Within r2SCAN+D3(BJ), an ultrathin sheet of ZrSeTe in P3m1 (1-layer slab) (remark: doubtful: the gap is so narrow that the bands may be crossed or inverted) is found to have a calculated minimum direct energy gap of 0.679 eV.
The (100) surface of SrCu2O3 in Cmmm (thickness t = 3.9 Å) was studied in r²SCAN, where its specific surface energy equals 1.04 J/m2.